DFT results

| Formula | Functional | Remark | Energy of the surface-bond-breaking configuration relative to the lowest-energy intact configuration [eV] |
|---|---|---|---|
| a 2-atom Cu cluster on Si(110), with one H on each top Si atom | r2SCAN+rVV10 | this method missed its lab check; reactions weren't searched for, so a lower one may exist | -1.35 |
| Ru_5 cluster on low-cristobalite SiO₂(101) with 4.9 single silanol groups per square nanometre | r2SCAN+rVV10 | this method missed its lab check; reactions weren't searched for, so a lower one may exist | -1.31 |
| Ta_6 on TiN(111) whose next N layer is fully replaced by O | r2SCAN+rVV10 | an idealized termination; this method missed its lab check; reactions weren't searched for, so a lower one may exist | -2.52 |